Calculations on CaGeSe2 in Pm with r2SCAN with spin–orbit coupling (remark: The undoped crystal's own electrons and holes change the coefficient by 10 μV/K or more up to 10¹⁸ per cm³ at 900 K, and the second set's often at heavier doping and lower temperature too. Those values hang on the gap, and on giving electrons and holes the same relaxation time. r2SCAN usually makes a gap too narrow. HSE06 gives these bands a gap of 1.05 eV) yield an intrinsic conductivity normalised by the relaxation time τ at 600 K of 0.00082 ×10¹⁸ per Ω m s and an intrinsic conductivity normalised by the relaxation time τ at 900 K of 0.028 ×10¹⁸ per Ω m s.
With r2SCAN with spin–orbit coupling, we obtain for Ca3InP3 in Pnma an undoped electrical conductivity over relaxation time along the a axis at 600 K of 8.5e-06 ×10¹⁸ per Ω m s, an undoped electrical conductivity over relaxation time along the a axis at 900 K of 0.0012 ×10¹⁸ per Ω m s, a σ_b/τ (undoped, 600 K) of 3.1e-05 ×10¹⁸ per Ω m s, a σ_b/τ (undoped, 900 K) of 0.0043 ×10¹⁸ per Ω m s, a σ_c/τ (undoped, 600 K) of 5.3e-06 ×10¹⁸ per Ω m s and a σ_c/τ (undoped, 900 K) of 0.00064 ×10¹⁸ per Ω m s.